Calculated properties

DFT-PBEsol predicts that the Ca<sub>Pt</sub><sup>0</sup> defect in rhombohedral Ca2 Cu1 Pt3 [#166] (pure-element reservoirs, 24-atom supercell) has a defect formation energy of 2.22 eV.